Computed values

crystal & system & theory & remark & result \\
\hline
*CH₃C(CH)C(CH₃)CHO → *CH₃C(C)C(CH₃)CHO + *H over Ru(101̄5) & - & optB88-vdW//rev-vdW-DF2 & the same calculation in rev-vdW-DF2 missed its lab check & intrinsic activation energy of the surface step, from the adsorbed reactant 0.23 eV \\
the reaction Ni(iPr-amd)2* → Ni(CH3CH(CH3)NC(CH3)NC(CH3)CH3)(iPr-amd)* + H* on Al/Ni-terminated NiAl(110) precovered with 21.9 Ni per nm² & 1.64 nm² cell, iPr-amd: N,N'-diisopropylacetamidinate & RPBE//rev-vdW-DF2 & may include the slab's own magnetism; the barrier may be far too high, as the path may not begin at the reactant's lowest pose; the surface itself rearranges & intrinsic activation energy of the surface step, from the adsorbed reactant 1.65 eV \\
H₂(ads) → 2 H(ads) on Mo(110) covered with 7.1 CO nm⁻² & 1.12 nm² cell & RPBE//rev-vdW-DF2 & - & intrinsic activation energy of the surface step, from the adsorbed reactant 0.13 eV; transition-state energy relative to the separately adsorbed products 0.91 eV; energy of the activated complex relative to the reactant in the gas phase 0.06 eV; transition-state energy relative to that on the clean surface, both referenced to the gas phase 0.19 eV \\
the reaction N2H4* → 2 NH2* on Hf/N-terminated HfN(100) & - & RPBE//rev-vdW-DF2 & the program warned about an electronic state & intrinsic activation energy of the surface step, from the adsorbed reactant 0.22 eV; energy of the activated complex relative to the reactant in the gas phase -0.40 eV \\
the reaction Al(C2H5)3* → Al(C2H5)2* + C2H5* on Al-terminated θ-CuAl2(001) precovered with 6.2 C2H5 per nm² & 1.46 nm² cell & optB88-vdW//rev-vdW-DF2 & the same calculation in rev-vdW-DF2 missed its lab check on clean surfaces' barriers; the surface itself rearranges; the layer rearranges into a higher form than its reference, and a lower one may exist & intrinsic activation energy of the surface step, from the adsorbed reactant 2.44 eV; energy of the activated complex relative to the reactant in the gas phase 1.61 eV \\
cleavage of SiI₂CH₂CHCH₂* into CH₂CHCH₂* and SiI₂* on δ-Ni₂Si(100) terminated by Ni (axis convention b < a < c) & - & r²SCAN+rVV10//rev-vdW-DF2 & the same calculation in rev-vdW-DF2 missed its lab check & intrinsic activation energy of the surface step, from the adsorbed reactant 0.98 eV \\
the reaction SiCl3F* → SiCl3* + F* on Si-terminated TaSi2(10-12) & - & r²SCAN+rVV10//rev-vdW-DF2 & the same calculation in rev-vdW-DF2 missed its lab check; the saddle is mainly another motion than the bond's breaking & intrinsic activation energy of the surface step, from the adsorbed reactant 0.68 eV; energy of the activated complex relative to the reactant in the gas phase 0.28 eV \\
the reaction chd* → cyclo[CH2CHCHCHCHCH]* + H* on Si-terminated C49-TiSi2(021) (axes a < c < b) & chd: 1,3-cyclohexadiene & rev-vdW-DF2 & this method missed its lab check & intrinsic activation energy of the surface step, from the adsorbed reactant 0.98 eV; energy of the activated complex relative to the reactant in the gas phase -0.39 eV \\
the reaction Ir(EtCp)(cod)* → Ir(EtCp)* + cod* on Ir(111) precovered with 5.0 O per nm² & 1.61 nm² cell, cod: 1,5-cyclooctadiene & r²SCAN+rVV10//rev-vdW-DF2 & the same calculation in rev-vdW-DF2 missed its lab check on clean surfaces' barriers; the barrier may be too high, as the path starts above the reactants' lowest state; DFT didn't follow the whole path & intrinsic activation energy of the surface step, from the adsorbed reactant 1.65 eV \\
reaction Ti(CH3)(Cp)* → Ti(CH3)* + (Cp)* on N/Ti-terminated TiN(100) & - & optB88-vdW//rev-vdW-DF2 & the same calculation in rev-vdW-DF2 missed its lab check; only an estimate, as no saddle converged & intrinsic activation energy of the surface step, from the adsorbed reactant 2.43 eV \\
reaction iPr-dad* → CH3CH(CH3)NCHCNCH(CH3)CH3* + H* on Co/Si-terminated CoSi(100) & iPr-dad: 1,4-diisopropyl-1,4-diazabutadiene & rev-vdW-DF2 & this method missed its lab check & intrinsic activation energy of the surface step, from the adsorbed reactant 0.49 eV; energy of the activated complex relative to the reactant in the gas phase -2.31 eV \\
the reaction Mo(NH2)I2* → Mo(NH)I2* + H* on Mo/N-terminated β-Mo2N(001) & - & optB88-vdW//rev-vdW-DF2 & the same calculation in rev-vdW-DF2 missed its lab check; the program warned about an electronic state & intrinsic activation energy of the surface step, from the adsorbed reactant 1.50 eV \\
COOH(ads) → CO(ads) + OH(ads) on mixed-terminated (Ni/Si) NiSi(111) & - & optB88-vdW//rev-vdW-DF2 & the same calculation in rev-vdW-DF2 missed its lab check & intrinsic activation energy of the surface step, from the adsorbed reactant 0.55 eV \\
SiH₃F* → SiH₃* + F* step on ruthenium/silicon-terminated CsCl-type RuSi(110) & - & rev-vdW-DF2 & this method missed its lab check; it probably has a faster way to split & intrinsic activation energy of the surface step, from the adsorbed reactant 1.03 eV; energy of the activated complex relative to the reactant in the gas phase -0.64 eV \\
Al(C₂H₅)₃* dissociation to Al(C₂H₅)₂* and C₂H₅* on the Al-terminated Al₃Ti(110) surface at a precoverage of 6.4 I nm⁻² & 1.4 nm² cell & r²SCAN+rVV10//rev-vdW-DF2 & the same calculation in rev-vdW-DF2 missed its lab check on clean surfaces' barriers; the barrier may be too high, as the path starts above the reactants' lowest state & intrinsic activation energy of the surface step, from the adsorbed reactant 2.02 eV; energy of the activated complex relative to the reactant in the gas phase 1.21 eV \\
decomposition of adsorbed cyclo[CCHCHCHCHCH] to adsorbed cyclo[CCCHCHCHCH] and adsorbed H on Si-terminated tetragonal WSi₂(112) & - & rev-vdW-DF2 & this method missed its lab check & intrinsic activation energy of the surface step, from the adsorbed reactant 1.61 eV \\
reaction Ru(acac)2(CO)2* → Ru(acac)2(CO)* + CO* on Al-terminated RuAl(100) & acac: acetylacetonate & optB88-vdW//rev-vdW-DF2 & the same calculation in rev-vdW-DF2 missed its lab check; the barrier may be far too high, as the path may not begin at the reactant's lowest pose & intrinsic activation energy of the surface step, from the adsorbed reactant 1.83 eV; energy of the activated complex relative to the reactant in the gas phase -2.44 eV \\
the reaction CNC(CH2)NC* → CH2CNC* + CN* on Ni(111) & - & RPBE//rev-vdW-DF2 & - & intrinsic activation energy of the surface step, from the adsorbed reactant 1.95 eV \\
reaction cyclo[CH(SiI)CHCHCHCH]* → cyclo[CH(Si)CHCHCHCH]* + I* on Si-terminated hexagonal MoSi2(10-11) & - & RPBE//rev-vdW-DF2 & - & intrinsic activation energy of the surface step, from the adsorbed reactant 0.46 eV \\
reaction SiICH₂CHCH₂* → CH₂CHCH₂* + SiI* on Si-terminated IrSi(011) (axes b < a < c) & - & r²SCAN+rVV10//rev-vdW-DF2 & the same calculation in rev-vdW-DF2 missed its lab check & intrinsic activation energy of the surface step, from the adsorbed reactant 1.26 eV \\
dissociation of CH₃NH₂* into CH₂NH₂* and H* on the Si-terminated TiSi(210) surface (lattice parameters b < c < a) & - & rev-vdW-DF2 & this method missed its lab check & intrinsic activation energy of the surface step, from the adsorbed reactant 1.22 eV; energy of the activated complex relative to the reactant in the gas phase -0.16 eV \\
MoOCl₄_ads → MoOCl₃_ads + Cl_ads on silicon-terminated Mo₃Si(110) & - & RPBE//rev-vdW-DF2 & - & intrinsic activation energy of the surface step, from the adsorbed reactant 0.01 eV; energy of the activated complex relative to the reactant in the gas phase -1.62 eV \\
*CH₃CHC(O)CHCHC → *CH₂CHC(O)CHCHC + *H over Rh(211) & - & RPBE//rev-vdW-DF2 & - & intrinsic activation energy of the surface step, from the adsorbed reactant 0.44 eV \\
the reaction WO2F* → WO2* + F* on W(110) & - & r²SCAN+rVV10//rev-vdW-DF2 & the same calculation in rev-vdW-DF2 missed its lab check & intrinsic activation energy of the surface step, from the adsorbed reactant 1.31 eV \\
SiHI₃_ads → SiI₃_ads + H_ads on silicon-terminated CoSi₂(111) & - & RPBE//rev-vdW-DF2 & the saddle is mainly another motion than the bond's breaking; the reactant is unbound in this method, so this means little & intrinsic activation energy of the surface step, from the adsorbed reactant 0.44 eV \\
the reaction Ta((CH3)3CN)(N(CH3)2)3* → Ta((CH3)3CN)(N(CH3)2)2* + N(CH3)2* on Al-terminated Al3Ta(110) & - & rev-vdW-DF2 & this method missed its lab check & intrinsic activation energy of the surface step, from the adsorbed reactant 0.63 eV; energy of the activated complex relative to the reactant in the gas phase -1.95 eV \\
the reaction Ir(CH2CHCH2)3* → Ir(CH2CHCH2)2(CH2CHCH)* + H* on Al/Ir-terminated IrAl(110) & - & r²SCAN+rVV10//rev-vdW-DF2 & the same calculation in rev-vdW-DF2 missed its lab check; the barrier may be too low, as DFT didn't follow the whole path & intrinsic activation energy of the surface step, from the adsorbed reactant 0.32 eV; energy of the activated complex relative to the reactant in the gas phase -0.65 eV \\
CH₃NH* ⟶ CH₂NH* + H* at the Si-terminated (011) facet of PtSi (lattice constants b < a < c) & - & r²SCAN+rVV10//rev-vdW-DF2 & the same calculation in rev-vdW-DF2 missed its lab check & intrinsic activation energy of the surface step, from the adsorbed reactant 0.86 eV \\
loss of one H atom from adsorbed AlH(CH₃)₂ to the Al/Rh-terminated RhAl(110) surface, leaving Al(CH₃)₂* and H* & - & RPBE//rev-vdW-DF2 & a bond is so stretched that an adsorbate may be little more than its pieces; the top lies below the separated reactants or products & intrinsic activation energy of the surface step, from the adsorbed reactant 0.04 eV \\